Computed values

tetragonal TaAlSr2O6 [#123], +2% biaxial strain parallel to (001) by LDA -> hole mass (harmonic mean over directions) 1.279 m_e
In3GaSe2S2 [P3m1], +3% biaxial strain in the (0001) plane by r2SCAN+D3(BJ) -> hole mass (harmonic mean over directions) 0.284 m_e
demicheleite-(Cl) (BiSCl) by LDA -> hole mass (harmonic mean over directions) 0.600 m_e
monoclinic Al3GaMg2O8 [#12], -0.8% biaxial strain parallel to (100) by LDA (remark: doubtful) -> hole mass (harmonic mean over directions) 1.712 m_e
monoclinic AlGa3In2N6 [#8] by PBEsol (remark: doubtful) -> hole mass (harmonic mean over directions) 0.304 m_e
rhombohedral Cd3PbS4 [#160] by PBE (remark: doubtful) -> hole mass (harmonic mean over directions) 1.171 m_e
HfTiO4 [P-4m2], on the lattice of HfZrO4 by mBJ -> hole mass (harmonic mean over directions) 1.681 m_e
hexagonal Mo2SSe3 [#187], +1.5% biaxial strain parallel to (0001) by MS2 -> hole mass (harmonic mean over directions) 0.954 m_e
GeTiO4 [P312], -1% biaxial strain in the (0001) plane by r2SCAN (remark: doubtful) -> hole mass (harmonic mean over directions) 2.562 m_e
trigonal PtK2C2 [#164], +1% biaxial strain parallel to (0001) by PBEsol (remark: doubtful: the differences between the cells may be largely numerical noise or rounding) -> hole mass (harmonic mean over directions) 0.456 m_e
tetragonal TiZrHf2O8 [#111] by PW91 (remark: doubtful) -> hole mass (harmonic mean over directions) 2.304 m_e
monoclinic MoVTaO8 [#8], external pressure of 7.5 GPa by PBEsol -> hole mass (harmonic mean over directions) 2.102 m_e